We ran r²SCAN with HSE06 band edges on crystalline Os₃Ta in contact with a-HfSiO₄ (remark: a learned potential made the glass; doubtful) and found that its Schottky barrier to the valence band is 4.097 eV.
When an a-La₂Si₂O₇/3C-SiC gate stack is calculated with dielectric-dependent PBE0 (remark: a learned potential made the glass; this method failed its lab check), the calculated band-gap energy of the gate insulator is 6.755 eV.